Q: What does DFT (r2SCAN) give for the (10-11) surface of Nb2W3Mo4 (P-3m1)?
A: The E_vac − E_F is 3.76 eV.

Q: What does DFT (r2SCAN) give for a tetragonal Pd6MnMg2(001) slab (P42/mnm)?
A: The E_vac − E_F is 4.34 eV.